LaY(AsO₄)₂ (I-4) | r2SCAN meta-GGA | mean Bader charge (La): 2.28 e | mean Bader charge (Y): 2.36 e | mean Bader charge (As): 2.86 e | mean Bader charge (O): -1.29 e